Computed values

formula, symmetry, case, functional, remark, result
LiIn, Pm-3m, -, r²SCAN, -, density of states within about 0.2 eV of the Fermi level 0.280 states/eV per atom; mean Fermi velocity 12.97 10⁵ m/s
A15-type V3Ge, -, (001) plane strained biaxially by -4.5%, DFT-LDA, -, "density of states within about 0.2 eV of the Fermi level 0.902 states/eV per atom; mean in-plane stress, positive in tension -17.58 GPa"
Nb2W2Mo, Cm, (001) plane strained biaxially by +1.5%, DFT-LDA, -, density of states within about 0.2 eV of the Fermi level 0.526 states/eV per atom
δ′-NbN, P63/mmc, -, r²SCAN, -, density of states within about 0.2 eV of the Fermi level 0.174 states/eV per atom
Ga2AlInAsBi3, Cm, "ε_[010] = -1%, uniaxial", GGA-PBEsol, doubtful, density of states within about 0.2 eV of the Fermi level 0.079 states/eV per atom
PtNi3Si4, R3, external pressure of 6 GPa, GGA-PBEsol, -, density of states within about 0.2 eV of the Fermi level 0.356 states/eV per atom
MnRh3B2C2, P-6m2, "ε_[0001] = -1.2%, uniaxial", PW91, -, density of states within about 0.2 eV of the Fermi level 0.291 states/eV per atom
HfTi2N3, I4/mmm, -, GGA-PBE, -, density of states within about 0.2 eV of the Fermi level 0.375 states/eV per atom
B2NP, P-3m1, -, LDA (VWN), -, density of states within about 0.2 eV of the Fermi level 0.288 states/eV per atom; mean Fermi velocity 9.678 10⁵ m/s
W3Al5, Pmmm, -, r²SCAN, -, density of states within about 0.2 eV of the Fermi level 0.462 states/eV per atom
HfZr3C4, Pm-3m, "[111] axis strained by +2%, remaining dimensions unchanged", LAK, -, density of states within about 0.2 eV of the Fermi level 0.097 states/eV per atom
PdPtTe2, P-3m1, at 1 GPa, GGA-PBEsol, -, density of states within about 0.2 eV of the Fermi level 0.524 states/eV per atom